Computed values

Crystal; Symmetry; Case; Theory; Remark; Formation energy [eV]
Mg3Ni8Sn; Cm; neutral Ni vacancy (site 3 of 4), 36-atom cell, from the pure elements; PET-OMat-S (machine-learned potential); -; 1.1
K2AuBr4; P4/mmm, tetragonal; neutral vacancy on the Au sublattice (V_Au), 28-atom cell, from the pure elements; PBEsol+D3(BJ); doubtful: it includes the strain energy of another functional's geometry; 0.3
In6NP2As3; P1, triclinic; neutral vacancy on the In sublattice (V_In) (site 2 of 6), 24-atom cell, from the pure elements; PET-OMAD-S (machine-learned potential); -; 3.5
Ba4SrGaAl5; P-6m2, hexagonal; neutral vacancy on the Al sublattice (V_Al) (3-fold site), 33-atom cell, from the pure elements; WC; doubtful: it includes the strain energy of another functional's geometry; 1.3
Mg5Zn; R32, rhombohedral; neutral vacancy on the Mg sublattice (V_Mg) (next to 10 Mg and 2 Zn), 48-atom cell, Zn-rich; r²SCAN+D3(BJ); -; 1.0
Sr2SiS4; Ama2, orthorhombic; neutral vacancy on the Si sublattice (V_Si), 28-atom cell, from the pure elements; r2SCAN; -; 5.0
ScTiPd2; P4/mmm, tetragonal; neutral vacancy on the Pd sublattice (V_Pd), 32-atom cell, from the pure elements; PET-OMAD-S (machine-learned potential); -; 2.1
Ba2Pt6GaAs; R-3m, rhombohedral; neutral Ga self-interstitial (Ga_i), 30-atom cell, from the pure elements; r2SCAN; -; 0.9
CaCoGa4; P21/m, monoclinic; neutral vacancy on the Ca sublattice (V_Ca), 24-atom cell, from the pure elements; PET-OMAD-S (machine-learned potential); -; 2.8
ZrPtSi; P63mc, hexagonal; neutral vacancy on the Pt sublattice (V_Pt), 36-atom cell, from the pure elements; PET-OMat-S (machine-learned potential); -; 2.4
beta-KP2SbSe6; P21; neutral Se vacancy (site 3 of 6), 40-atom cell, from the pure elements; LDA; doubtful: it includes the strain energy of another functional's geometry; 0.9
Hg3Zn3S2Se4; P3m1, trigonal; neutral vacancy on the S sublattice (V_S) (next to 4 Hg), 48-atom cell, from the pure elements; r2SCAN; -; 1.2